formula; case; functional; remark; result
corundum (Al2O3); F_O–H_i complex, in its lowest form at each charge; DD-r2SCAN; "the pair may not be bound; not checked against measurements"; "trap level Et − Ev (2+/0) 6.04 eV; rate of change with pressure of ET − EV for the (+2/0) level -4 meV/GPa; pressure coefficient of the (+2/0) transition level relative to the conduction band, as depth below the CBM 54 meV/GPa"
Al(N(CH3)2)F adsorbed on Al-terminated γ-TiAl(110); -; RPBE//rev-vdW-DF2; the same calculation in rev-vdW-DF2 missed its lab check; formation energy relative to Al(s), CH4(g), NH3(g), HF(g) and H2(g) -0.32 eV
N on O's site in amorphous In-Ga-Zn oxide (In:Ga:Zn = 1:4:1); at an O site originally bonded to Ga at 1.85 Å, Ga at 1.91 Å, Ga at 2.01 Å, Fermi level at the conduction band minimum, against ½N2 and ½O2; DFT (r2SCAN); "a learned potential made the glass; not checked against measurements, and a related check on crystals missed; one site in one model"; "formation energy of the defect in the +1 charge state 4.68 eV; formation energy of the defect in the -1 charge state 3.78 eV"
clean Ge(001) 2×1; "reaction AsH3(g) → AsH2* + H* (dissociative adsorption; AsH2 goes to the Si atom and H to the Ge atom) at the two atoms of one dimer (bare Ge and bare Si), 2.56 nm² cell"; r2SCAN+rVV10; not checked against measurements; "energy of adsorption before reaction, with negative values for bound states -0.95 eV; reaction energy relative to the separated reactants -2.01 eV"